DFT results

With SevenNet-l3i5 (machine-learned potential), we obtain for Cu2ZnGeTe4 in Ama2, No. 40 a G_Hill of 13.99 GPa, a Young's modulus (Voigt–Reuss–Hill average) of 37.96 GPa, a maximum phonon frequency at Γ (simulation cell) of 195.5 1/cm, an E − E(I-4 ordering) of 44.04 meV per atom, a ν (Hill average) of 0.357 and a speed of sound (longitudinal, polycrystalline) of 3.325 km s⁻¹.